Computed values

| compound | symmetry | functional | superconducting critical temperature Tc (anisotropic Migdal–Eliashberg) [K] |
|---|---|---|---|
| Ti4CN3 | R-3m | anisotropic Eliashberg theory in PBEsol | 4.4 |